First-principles data

formula, symmetry, case, functional, remark, result
4H-carborundum, -, "interstitial C paired with Sc at the Si position, 4H polytype, charge -1, Cs symmetry, atom: the defect's C, with 1 C, 1 Si and 1 Sc as neighbours", r2SCAN, -, "on-site force constant (stiffest axis, with all other atoms held) 67.0 eV/Å²; on-site force constant (middle axis, with all other atoms held) 19.6 eV/Å²; on-site force constant (softest axis, with all other atoms held) 8.87 eV/Å²"
molybdenum (Mo), Im3̄m, "freestanding (110) thin film (t = 1.12 nm), thickness: 5 atomic layers, top-side adsorbate: ordered N at 7.1 atoms/nm², temperature: 300 K, transport direction: [11̄1̄]", r2SCAN, not checked against measurements, ballistic conductance per width (Fermi level shifted by -0.2 eV) 14.4 G₀/nm; ballistic conductance per width (Fermi level shifted by -0.1 eV) 14.6 G₀/nm; ballistic conductance per width (Fermi level shifted by +0.1 eV) 12.2 G₀/nm; ballistic conductance per width (Fermi level shifted by +0.2 eV) 13.4 G₀/nm